Simulation summary

Cd2ZnTe3 in No. 9 by Boltzmann equation in r²SCAN+rVV10 -> share of the lattice thermal conductivity that is tunnelling between modes at 300 K by the Boltzmann equation in r2SCAN 3.06 %, ratio of the best direction's lattice thermal conductivity to the worst's at 300 K by the Boltzmann equation in r2SCAN 1.12, lattice thermal conductivity in its worst direction at 300 K by the Boltzmann equation in r2SCAN 3.79 W/(m K), mean width of the phonons, as a share of their frequency, at 300 K by the Boltzmann equation in r2SCAN 1.88 %, mean lattice thermal conductivity at 300 K by the Boltzmann equation in r2SCAN 3.95 W/(m K)
Cd6GeO8 in No. 225 by Boltzmann equation in r²SCAN -> share of the lattice thermal conductivity that is tunnelling between modes at 300 K by the Boltzmann equation in r2SCAN 7.89 %, ratio of the best direction's lattice thermal conductivity to the worst's at 300 K by the Boltzmann equation in r2SCAN 1.00, lattice thermal conductivity in its worst direction at 300 K by the Boltzmann equation in r2SCAN 5.01 W/(m K), mean width of the phonons, as a share of their frequency, at 300 K by the Boltzmann equation in r2SCAN 3.70 %, mean lattice thermal conductivity in r2SCAN at 300 K 5.01 W/(m K)
MgBeGe2P4 in No. 82 by Boltzmann equation in r²SCAN -> share of the lattice thermal conductivity that is tunnelling between modes at 300 K by the Boltzmann equation in r2SCAN 0.28 %, ratio of the best direction's lattice thermal conductivity to the worst's at 300 K by the Boltzmann equation in r2SCAN 1.00, lattice thermal conductivity in its worst direction at 300 K by the Boltzmann equation in r2SCAN 28.42 W/(m K), mean width of the phonons, as a share of their frequency, at 300 K by the Boltzmann equation in r2SCAN 0.45 %, mean lattice thermal conductivity at 300 K by the Boltzmann equation in r2SCAN 28.49 W/(m K)
Ge3Te4 in No. 166 by Boltzmann equation in r²SCAN+rVV10 -> share of the lattice thermal conductivity that is tunnelling between modes at 300 K by the Boltzmann equation in r2SCAN 8.85 %, mean width of the phonons, as a share of their frequency, in r2SCAN with dispersion forces at 300 K 2.6 %
ZnPt3O6 in No. 65 by Boltzmann equation in r²SCAN -> share of the lattice thermal conductivity that is tunnelling between modes at 300 K by the Boltzmann equation in r2SCAN 1.00 %, ratio of the best direction's lattice thermal conductivity to the worst's at 300 K by the Boltzmann equation in r2SCAN 1.63, lattice thermal conductivity in its worst direction at 300 K by the Boltzmann equation in r2SCAN 16.79 W/(m K), mean width of the phonons, as a share of their frequency, at 300 K by the Boltzmann equation in r2SCAN 1.09 %, mean lattice thermal conductivity in r2SCAN at 300 K 21.9 W/(m K)
La2GeH2 in I4/mmm by Boltzmann equation in r²SCAN -> share of the lattice thermal conductivity that is tunnelling between modes at 300 K by the Boltzmann equation in r2SCAN 2.91 %, mean width of the phonons, as a share of their frequency, at 300 K by the Boltzmann equation in r2SCAN 2.36 %
SrTi2Nb2O6 in No. 123 by Boltzmann equation in r²SCAN -> share of the lattice thermal conductivity that is tunnelling between modes at 300 K by the Boltzmann equation in r2SCAN 5.97 %, mean width of the phonons, as a share of their frequency, at 300 K by the Boltzmann equation in r2SCAN 2.57 %
AlSiCN in No. 156 by Boltzmann equation in r²SCAN -> share of the lattice thermal conductivity that is tunnelling between modes at 300 K by the Boltzmann equation in r2SCAN 0.02 %, ratio of the best direction's lattice thermal conductivity to the worst's at 300 K by the Boltzmann equation in r2SCAN 1.44, lattice thermal conductivity in its worst direction at 300 K by the Boltzmann equation in r2SCAN 231.82 W/(m K), mean width of the phonons, as a share of their frequency, at 300 K by the Boltzmann equation in r2SCAN 0.19 %, mean lattice thermal conductivity at 300 K by the Boltzmann equation in r2SCAN 300.24 W/(m K), mean lattice thermal conductivity in r2SCAN at 300 K in grains of 20 nm 29.69 W/(m K)